First-principles data

| Crystal | Space group | Functional | Volume [Å³ per atom] |
|---|---|---|---|
| VZr2Se3S3 | #1 | HSE06+D3(BJ) | 21 |
| MnHfO3 | #148 | B3PW91 | 12 |